1. BiTaO$_{4}$ (bismuth tantalate) (P$\bar{1}$, #2), La dopant on a Ta site ($\mathrm{La_{Ta}}$) (site 1 of 2), 1 of 4 replaced: DD-RSH-CAM computed electronic gap between occupied and empty levels 2.914 eV
2. Ca$_{2}$Au$_{3}$Zn$_{6}$ (P31m, #157), neutral Au interstitial ($\mathrm{Au_{i}}$), 33-atom simulation cell: DFT (r2SCAN) maximum host-atom displacement 0.407 Å
3. MgY$_{2}$Ga$_{2}$ (P4/mbm, #127), (100) surface, t$_{film}$ = 7.3 Å: vdW-DF3-opt2 work function 3.44 eV
4. LiScPb2O6 (R3), neutral O interstitial, 40-atom cell: hybrid DFT (HSE06) computed widest gap in the density of states around E$_{F}$ 1.812 eV, computed electronic gap between occupied and empty levels 1.812 eV
5. TiTaSnTe$_{6}$ (P1, #1): hybrid DFT (HSE06) density of states N(E) averaged over approximately E$_{F}$ ± 0.4 eV 0.341 states/eV per atom
6. CaCu$_{11}$Si (P$\bar{1}$, #2), neutral Si-on-Cu antisite defect ($\mathrm{Si_{Cu}}$) (next to 8 Cu and 2 Si), 26-site supercell, all Δμ = 0 relative to the elemental phases: PET-OMat-S (machine-learned potential) energy of formation 0.13 eV
7. MgCd$_{4}$Se$_{5}$ (I$\bar{4}$, #82), (100) surface, t$_{film}$ = 19.1 Å: HISS computed energy gap 1.69 eV
8. SnSi$_{3}$CGe$_{3}$ (Pmm2, #25), neutral Ge-on-Sn antisite defect ($\mathrm{Ge_{Sn}}$), 32-site supercell, all Δμ = 0 relative to the elemental phases: MS1 (remark: doubtful: it includes the strain energy of another functional's geometry) energy of formation -0.61 eV